Simulation summary

| Compound | System | Method | Remark | Result |
|---|---|---|---|---|
| a-InGaZnO₄ (cooling rate 270 K/ps) | Ga atom (bonded to 4 O; 3.97 Å from the defect) (the higher in coupling of 2 such) at interstitial H (charge -1; as H on metal; nearest metals Zn at 1.6 Å, In at 1.8 Å, Ga at 2.5 Å, Zn at 3.0 Å and In at 3.2 Å) | LAK on r2SCAN geometries | such values missed their lab check; a learned potential made the glass; usually not the lowest form at this charge | gallium-71 quadrupolar coupling C_Q 17.7 MHz |
| clean W(110) surface | reaction [C4H9N]H* + HfCp(NMe2)3 → [C4H9N]Hf(C5H5)(NMe2)2* + HNMe2 (HfCp(NMe2)3 = (cyclopentadienyl)tris(dimethylamido)hafnium) at a full inhibitor layer of butylamine (bound by BuNH2 → C4H10N* + ½ H2; 6.1 per nm²), surface cell area 1.48 nm², p = 10 Pa | transition-state theory on r2SCAN+rVV10 | not checked against measurements; from a constrained structure, not a true saddle; the final products' energy is unknown; with estimated vibrations | log10(net TOF / s⁻¹) at 150 °C, without competing reactions -145.4; log10(net TOF / s⁻¹) at 250 °C, without competing reactions -119.0; log10(net TOF / s⁻¹) at 350 °C, without competing reactions -101.0 |